DFT results

When a surface O atom (bonded to H and Si, and to In of the adsorbate; 3.4 Å below the adsorbate-free surface's top heavy atom) beside intact adsorbed InCl3 on trimethylsilylated α-cristobalite SiO2(101) (2.4 OSiMe3/nm², 2.4 OH/nm²) (adsorbate coverage of 0.61 per nm²) is calculated with r2SCAN ΔSCF on r2SCAN+rVV10 geometries (remark: its lab check passed, but had no case like this; one of several forms of this termination), the core-level O 1s binding energy (from the vacuum level of the adsorbate-free surface, calibrated to one measured line) is 539.03 eV, the core-level O 1s binding-energy shift (relative to the substrate's own line) is 1.76 eV, the initial-state part of the O 1s shift (relative to the substrate's own line) is 1.77 eV and the final-state (screening) part of the O 1s shift (relative to the substrate's own line) is -0.01 eV.
When an O atom (bonded to Mo, and to Hf of the surface; one of 2 alike) of intact adsorbed MoO2Cl2 on amorphous HfO2 surface at a coverage of 6.7 F atoms per nm² (adsorbate coverage of 0.84 per nm²) is calculated with PBEsol ΔSCF on r2SCAN+rVV10 geometries (remark: its lab check passed, but had no case like this; one small patch, and a learned potential made the glass; the surface is metastable, as it has a lower form; at best metastable, as a reacted form is lower; less sure, as electrons probably drifted into a level that the hole pulls down), the core-level O 1s binding energy (from the vacuum level of the adsorbate-free surface, calibrated to one measured line) is 538.12 eV and the core-level O 1s binding-energy shift (relative to the substrate's own line) is 2.35 eV.